* ZrSiO4 (I41/amd), Al on Si's site next to a vacancy of O, charge +2, spin 1/2, about C1 symmetry, nucleus: O with 1 Si at 1.62 Å and 2 Zr at 2.14 to 2.28 Å, 2.61 Å from the atom with the most spin: DD-PBE0 on HSE06 geometries isotropic ¹⁷O hyperfine coupling a -10.6 MHz, axial ¹⁷O hyperfine coupling b (A∥ = a + 2b) -5.42 MHz, quadrupole coupling eQVzz/h of ¹⁷O 2.69 MHz, net spin on the atom (in its Voronoi cell) 0.029 electrons
* SiMe2(NMe2)2 adsorbed on fluorinated rutile TiO2(110), with 5.2 terminal F and 5.2 bridging F per nm², molecularly adsorbed at 0.87 per nm²: r2SCAN+rVV10 (remark: the gap nearly closes, so it's sensitive to the cell and method; the surface is metastable, as it has a lower form) shortest nonbonded distance from adsorbate H to surface Ti 3.31 Å, largest change in Si-N bond length on adsorption 0.024 Å, largest change in Si-C bond length on adsorption -0.018 Å
* amorphous oxide of Ga and Zn in the atomic ratio 2:1, Ga atom (neighbours O at 1.81, 1.81, 1.82 and 2.00 Å; nearest metal Ga at 2.76 Å; 2.07 Å from the defect) at an O vacancy (charge +2; the missing O was bonded to 2 Ga and 1 Zn; nearest metals Ga at 2.1 Å, Zn at 2.1 Å, Ga at 2.5 Å, Zn at 2.8 Å and Ga at 3.1 Å): LAK ΔSCF on r2SCAN geometries (remark: not checked against measurements; a learned potential made the glass; includes a lasting rearrangement of the glass; without the cell's charged background, about 0.2 eV higher per unit of positive charge) core-level Ga 2p binding-energy shift (relative to its element's mean in the defect-free film) 0.43 eV
* gas-phase ligand-exchange TS for WOF4 + Ga(CH3)3 → WO(CH3)F3 + Ga(CH3)2F, reaction path with 2S+1 = 1: ωB97X-D3(BJ) Ga-F distance (forming bond) 1.82 Å, Ga-F Mayer bond order (forming bond) 0.75
* hcp Ru (10-12)[1-210] symmetric tilt grain boundary containing Ge, solute concentration at the boundary of 1 atom/0.69 nm²: DFT (PBEsol) (remark: the same calculation in r2SCAN missed its lab check) segregation energy from a substitutional site in bulk Ru (negative if bound) (most stable site) -0.84 eV
* Si-doped antipolar o-Hf0.5Zr0.5O2 (Pbca) with Si on 6.25% of cation sites and 1.56% of O sites vacant without charge compensation, fully relaxed, single Hf15Zr15Si2O63 SQS: r2SCAN+rVV10 (remark: not checked against measurements) shortest edge of the pseudocubic cell 4.996 Å, middle edge of the pseudocubic cell 5.052 Å, longest edge of the pseudocubic cell 5.196 Å
* gas-phase dissociation InF3(SMe2) → InF2(SMe2) + F: CCSD(T)//ωB97X-D3(BJ) (remark: not checked against measurements) bond dissociation energy at 0 K 4.79 eV
* Rh (Fm-3m), cleavage fracture on a (111) plane decorated with Ag_Rh substitutional defects, Ag coverage 4.0 atoms nm⁻² or 1 per 4 primitive 1×1 cells, no net cell charge, cleavage through a 2.19 Å interlayer gap: r2SCAN meta-GGA (remark: not checked against measurements; r2SCAN probably overstates the clean faces' magnetism) change in the rigid work of separation per Ag atom (from the pure crystal's) -0.84 eV, peak traction (in rigid separation) 30.1 GPa, relative change in the peak traction (from the pure crystal's) -12.9 %
* 4H-SiC, complex of F at the C position and Al at the Si position, 4H, q = +2, sites: C (4 Si at 1.89 Å) and Si (4 C at 1.89–1.90 Å): r2SCAN meta-GGA Bader charge of C (one atom 2.3 Å from the defect's centre) -2.78 e, Bader charge of C (one atom 2.4 Å from the defect's centre) -2.78 e, Bader charge of C (one atom 2.5 Å from the defect's centre) -2.78 e, Bader charge of Si (one atom 2.5 Å from the defect's centre) 2.78 e, Bader charge of Si (one atom 2.8 Å from the defect's centre) 2.65 e, Bader charge of Si (one atom 2.9 Å from the defect's centre) 2.76 e
* monoclinic ZrO2 (P21/c), Cd on Zr's site, net spin 2 μB at charge +2 and 1 μB at charge +1: DD-r2SCAN (remark: the same atoms are lower as another defect; such values missed their lab check) effective phonon energy (charge +2, along the +2/+1 configuration coordinate) 31 meV, relaxation energy (charge +1, from the geometry of charge +2) 1.26 eV, Huang Rhys factor (charge +1, from the geometry of charge +2) 31, effective phonon energy (charge +1, along the +2/+1 configuration coordinate) 35 meV, emission width at 0 K (electron capture at charge +2) 0.50 eV
* Ge(001) surface with a 2×1 surface unit cell and Cl termination, neutral S atom on Ge's site, slab model with a 1.28 nm² lateral cell: HSE06-D3(BJ)//r2SCAN+rVV10 (remark: r2SCAN+rVV10 missed its lab check; the dopant has lost some of that site's bonds) segregation energy from the ninth atomic layer to the fourth atomic layer (between the dimer rows) (negative if favourable) -0.30 eV
* C-type Y2O3, Au at the Y position, Wyckoff 24d, CN = 6 (O), d_avg = 2.28 Å: HSE06 hybrid DFT (remark: the carriers may be the host's own; a charge may not be stable; a further charge may be stable) lowest stable charge -4 e
* O-site F dopant in amorphous InGaZnO (In/Ga/Zn = 5/1/3), on a host O site, original nearest neighbours Zn (1.90 Å), Zn (2.10 Å), In (2.11 Å) and In (2.15 Å): HISS (remark: a learned potential made the glass; not checked against measurements; one site in one model) Fermi level, counted upwards from the conduction band minimum, at which the ion takes two electrons and parts into a neutral O vacancy and a distant ion (charge +1) 0.58 eV
* hexagonal La2O3, C at the La position, overall spin moment 2 μB when the defect charge is -3, 1 μB when it is -4: HSE06 hybrid DFT (remark: the same atoms are lower as another defect) transition level above valence band (-3/-4) 4.27 eV, transition level below conduction band (-3/-4) 0.97 eV
* amorphous MgSiO3, one triplet O2 molecule, at one cell's bottleneck, in a ring of 1 Mg, 4 Si and 5 O atoms, centred 1.8 Å from the nearest atom of the undisturbed glass, closest contact O to Mg 2.14 Å, at the transition state: r2SCAN+rVV10 (remark: a learned potential made the glass; the search can miss sites where the gas takes an electron or reacts; a lower path may be missing) harmonic wavenumber of the guest with the glass held still (highest mode) 1430 cm-1, harmonic wavenumber of the guest with the glass held still (2nd highest mode) 370 cm-1, harmonic wavenumber of the guest with the glass held still (3rd highest mode) 360 cm-1, harmonic wavenumber of the guest with the glass held still (4th highest mode) 330 cm-1, harmonic wavenumber of the guest with the glass held still (5th highest mode) 270 cm-1
* isolated Ir_ad on Al(111) (biaxial tension, ε = 3%): r2SCAN+rVV10 (remark: the adatom is metastable, as it's lower once it enters or rearranges the surface; it's partly embedded in the top layer) distance to the nearest Al atom (at its lowest site) 2.30 Å, height above the clean surface's outermost atom (at its lowest site) 0.66 Å, magnitude of its Hirshfeld spin moment (at its lowest site) 0.00 μB
* C (Fd-3m), Os on C's site, charge -1, spin 1/2, about C3v symmetry, nucleus: C with 4 C at 1.54 to 1.56 Å, 3.08 Å from the atom with the most spin, mean of 3 alike: PBEsol on HSE06 geometries isotropic ¹³C hyperfine coupling a 14.0 MHz, axial ¹³C hyperfine coupling b (A∥ = a + 2b) 0.41 MHz, net spin on the atom (in its Voronoi cell) 0.005 electrons
* BAs (F-43m), under equibiaxial tensile strain in the (100) plane, relaxed along the normal: r2SCAN meta-GGA strain energy (at 24% biaxial strain) 913.1 meV/atom, strain energy (at 26% biaxial strain) 1018.2 meV/atom, strain energy (at 28% biaxial strain) 1119.6 meV/atom
* amorphous oxide of In and Ga in the atomic ratio 2:1, O atom (bonded to 2 In and 1 Ga; 3.21 Å from the defect) at an O vacancy (charge 0; the missing O was bonded to 4 In; nearest metals In at 1.8 Å, In at 2.1 Å, In at 2.3 Å, In at 2.7 Å and Ga at 3.7 Å): LAK on r2SCAN geometries (remark: such values missed their lab check; a learned potential made the glass) quadrupole coupling C_Q of ¹⁷O 4.55 MHz
* As dangling bond with one As, one Ga and one In back-bond near the Al2O3/As-terminated In0.5Ga0.5As(001) interface, 1.4 Å into the In0.5Ga0.5As from interface 2, the lower As-terminated (001) face of In0.5Ga0.5As against Al2O3, total charge 0, reaction: among the atoms of As-Cl + H2O, a step that breaks As-Cl, Al-O, Al-O and O-H and forms As-O, O-H, O-Al, Al-Cl and Al-O: HSE06 hybrid DFT (remark: one path at one site in one model; a more direct path may be much lower; an end point may not be fully relaxed; more than one step, with one saddle converged; the path dips below its start; not checked against measurements) forward barrier 1.84 eV
* amorphous 4:1:1 indium-gallium-zinc oxide, O atom (bonded to 2 In and 1 Ga; 3.16 Å from the defect) at an O vacancy (charge 0; the missing O was bonded to 2 In, 1 Ga and 1 Zn; nearest metals Zn at 1.7 Å, Ga at 1.7 Å, In at 2.4 Å, In at 2.4 Å and Ga at 3.3 Å): r2SCAN meta-GGA (remark: not checked against measurements; a learned potential made the glass; with the core hole its sign may differ) initial-state O 1s binding-energy shift (relative to its element's mean in the defect-free film) -0.08 eV, initial-state O 1s binding-energy shift (relative to the same atom without the defect) -0.15 eV
* quartz (SiO2) (P3221), complex of N at the O position and C at the Si position, lowest-energy configuration for each charge state: DD-r2SCAN (remark: not checked against measurements) lowest principal value of the elastic dipole (positive if it expands the crystal) (charge -1, Fermi level at the valence band top) -8.4 eV, middle principal value of the elastic dipole (positive if it expands the crystal) (charge -1, Fermi level at the valence band top) -5.6 eV, highest principal value of the elastic dipole (positive if it expands the crystal) (charge -1, Fermi level at the valence band top) -2.9 eV
* amorphous Ga-Zn oxide (Ga:Zn = 1:2), O atom (neighbours Ga at 1.81 Å (which has 4 O), Zn at 1.91 Å (4 O), Zn at 1.93 Å (4 O); 3.76 Å from the defect) at an O vacancy (charge 0; the missing O was bonded to 2 Ga and 1 Zn; nearest metals Ga at 1.6 Å, Ga at 1.6 Å, Zn at 2.9 Å, Zn at 3.4 Å and Zn at 3.4 Å): LAK with a full core hole on r2SCAN geometries (remark: such values missed their lab check; a learned potential made the glass; includes a lasting rearrangement of the glass) shift of the onset of the O K-edge absorption (relative to the same atom without the defect) -0.25 eV, shift of the centroid of the O K-edge absorption (relative to the same atom without the defect) 0.41 eV
* β-phase Ga2O3(010) surface after hydroxylation, with areal densities of 5.8 nm⁻² for terminal OH and 5.8 nm⁻² for bridging OH, reaction OH* + phenol → OPh* + H2O (surface group's replacement), slab model with a 1.37 nm² lateral cell: r2SCAN+rVV10 H-O distance at the transition state (a bond that the reaction forms) 1.20 Å, Ga-O distance at the transition state (a bond that the reaction forms) 2.09 Å, O-H distance at the transition state (a bond that the reaction breaks) 1.22 Å, Ga-O distance at the transition state (a bond that the reaction breaks) 2.07 Å, lower bound on the transition state's imaginary frequency 748 cm-1
* gas-phase reaction In(CH3O)F2 + CH3OH → In(CH3O)2F + HF: CCSD(T)//ωB97X-D3(BJ) reaction enthalpy at 298 K 19.9 kJ/mol
* MgO (Fm-3m), Fe at the Mg position, overall spin moment 4 μB when the defect charge is +2, 5 μB when it is +1: r2SCAN meta-GGA (remark: from an extrapolated curve; such barriers missed their lab check, and real ones can be far lower) classical capture barrier from the configuration-coordinate curves (hole capture at charge +1) 0.27 eV, Marcus capture barrier (hole capture at charge +1) 0.28 eV
* single Bi adatom on one-layer MoSe2: r2SCAN+rVV10 distance to the nearest Se atom (at its lowest site) 3.53 Å, height above the clean surface's outermost atom (at its lowest site) 2.97 Å, Bader charge (at its lowest site) 0.12 e, magnitude of its Hirshfeld spin moment (at its lowest site) 2.53 μB
* vacuum-separated Hf0.5Zr0.5O2 (011) slab containing 8 cation planes and constructed from the nonpolar orthorhombic structure (space group Pbcn), indexed using lattice parameters 4.9, 5.7 and 5.2 Å, alternating planes of hafnium and zirconium, uptake of 2 H2O per 38 Å² cell on each face: r2SCAN+rVV10 (remark: not checked against measurements; it may have no barrier to the lower form; sensitive to the arrangement of H; only metastable) mean bond length of O bound to 2 cations (at the face with the higher vacuum level) 2.00 Å, mean Bader charge of O bound to 2 cations (at the face with the higher vacuum level) -1.29 e, mean bond length of O bound to 3 cations (at the face with the higher vacuum level) 2.10 Å, mean Bader charge of O bound to 3 cations (at the face with the higher vacuum level) -1.32 e, mean bond length of OH bound to 1 cation (at the face with the higher vacuum level) 2.00 Å, mean Bader charge of OH bound to 1 cation (at the face with the higher vacuum level) -0.66 e
* B migration along the coincidence-lattice interface of Rh(111) with Si-terminated 3C-SiC(111), 4:3 coincidence cell, rotation angle 30°, SiC strained by 0.7% and 0.7%: RPBE (remark: the same calculation in r2SCAN missed its lab check; an idealized interface) migration barrier of the interstitial B (along [-101]) 1.48 eV, migration barrier of the interstitial B (along [1-21]) 1.48 eV
* amorphous oxide of In and Ga in the atomic ratio 1:2, O atom (bonded to 1 In and 2 Ga; 3.11 Å from the defect) at an O vacancy holding one H (charge +1; as H on metal; the missing O was bonded to 3 Ga; nearest metals Ga at 1.6 Å, Ga at 2.8 Å, Ga at 2.9 Å, In at 3.1 Å and Ga at 3.5 Å): r2SCAN meta-GGA (remark: such values missed their lab check; a learned potential made the glass) quadrupole coupling C_Q of ¹⁷O 6.26 MHz, field-gradient asymmetry η 0.20
* Pb2ZrTiO6 (R3m), Fe on Pb's site, on the 3a site with 9 O neighbours at a mean 2.77 Å, with the pure elements as reservoirs: HSE06 hybrid DFT (remark: a lower state may be missing; a hybrid suits this metal reservoir poorly; not checked against measurements) formation energy with Fermi level in mid gap -0.21 eV, most stable charge with Fermi level in mid gap 0.00 e, formation energy with Fermi level at valence band top (charge +3) -2.71 eV, formation energy with Fermi level at valence band top (charge +2) -2.56 eV, formation energy with Fermi level at valence band top (charge +1) -1.91 eV, formation energy with Fermi level at valence band top (charge 0) -0.21 eV
* Gd–Ti co-doped polar o-phase Hf0.5Zr0.5O2 (Pca2_1) with Gd on 6.25% and Ti on 3.12% of cation sites, compensated by vacancies on 1.56% of O sites, fully relaxed (zero stress), one Zr15Hf14Gd2TiO63 SQS realization, single ferroelectric domain, Voigt axes 1 ∥ long lattice vector and 3 ∥ P counted from fluorite: DFT (PBEsol) (remark: not checked against measurements) piezoelectric constant e31 -1.39 C/m², piezoelectric constant e32 -1.40 C/m², piezoelectric constant e15 -0.16 C/m², piezoelectric constant e24 0.78 C/m²